As measured, Sm (R-3m) has an ordered moment of 0.1 μB (rhombohedral, for Sm). We ran DFT (PBEsol) on alpha-samarium (R-3m) (remark: 4f moments left out) and found that its μ_spin(Sm) is 0.00 Bohr magnetons.

We ran LDA+U on rocksalt samarium monotelluride (Fm-3m) (4f electrons treated as valence) and found that its μ_spin(Sm) is 5.87 Bohr magnetons.